First-principles data

Calculations on an added Re atom in a-Ni₆₀Nb₄₀ (seeded in the largest open-volume sites and relaxed, site-averaged) with r2SCAN (remark: a learned potential made the glass) yield a Bader charge of Re at the saddle point of the lowest-barrier hop of -0.52 e, a Bader atomic volume of Re at the saddle point of the lowest-barrier jump of 18.3 Å3, a local magnetic moment of Re at the transition state of the lowest-barrier jump of 0 μ_B and a d_min(Re–X), X = any atom, at the lowest-energy-barrier saddle point of 2.39 Å.

Calculations on Re migration by the vacancy mechanism in V2N (space group P-31m) (on V's site, paired with a vacancy of V) with r2SCAN yield a net atomic charge of Re from Bader analysis, lowest-energy state of 0.01 e, a local magnetic moment on Re in the most stable configuration of 0 μ_B, a relaxation volume Ω_rel of the lowest-energy state of -1.2 Å3 and a shortest Re–N interatomic distance in the most stable configuration of 2.02 Å.